{"formula": "Al2GaHf", "sg": "I4/mmm", "xc": "PET-OMat-S (machine-learned potential)", "elastic constant C44 [GPa]": 79.10, "Poisson's ratio (Hill)": 0.226, "polycrystalline longitudinal sound velocity [km/s]": 5.232, "polycrystalline transverse sound velocity [km/s]": 3.112, "Debye temperature from elastic constants [K]": 396.3}
{"formula": "FK2O3Sb", "sg": "I4mm", "xc": "r2SCAN", "total (electronic + ionic) dielectric constant": 8.5}
{"formula": "SnZr5", "sg": "Cmmm", "xc": "r2SCAN", "remark": "without LO-TO splitting", "highest-frequency Γ mode without LO–TO splitting [1/cm]": 200}
{"formula": "NbTaW2", "sg": "C2/m", "case": "keeping the TaW2Mo lattice", "xc": "r2SCAN", "electron-phonon coupling parameter": 0.394, "electron mean free path λ (300 K) [nm]": 12.24}
{"formula": "Mg2CdZnO4", "sg": "R-3m", "xc": "MACE-MPA-0 (machine-learned potential)", "formation energy per atom [eV per atom]": -2.03}
{"formula": "Mg3CdO4", "sg": "P-6m2", "case": "on the lattice of Mg3ZnO4", "xc": "HSE06", "calculated band gap [eV]": 3.31}
{"formula": "MgS4Sn5Te2", "sg": "P3m1", "xc": "HSE06", "formation energy per atom [eV per atom]": -0.34}
{"formula": "VAu4", "sg": "I4/mmm", "case": "+3% biaxial strain in the (001) plane", "xc": "LDA", "volume per atom [Å3/atom]": 16.1}
{"formula": "SSnTe", "sg": "C2/m", "case": "under biaxial strain of -1.6% in the (100) plane", "xc": "rev-vdW-DF2", "remark": "without LO-TO splitting", "highest-frequency Γ mode without LO–TO splitting [1/cm]": 271}
{"formula": "In2Ir", "sg": "I4/mcm", "xc": "vdW-DF3-opt2", "formation energy per atom [eV per atom]": -0.14}
{"formula": "Ag2AlGaO4", "sg": "P-6m2", "xc": "PET-OMAD-S+D3(BJ) (machine-learned potential)", "remark": "without LO-TO splitting", "highest-frequency Γ mode without LO–TO splitting [1/cm]": 740}
{"formula": "F6NiPt", "sg": "R-3", "xc": "HSEsol", "calculated band gap [eV]": 4.37}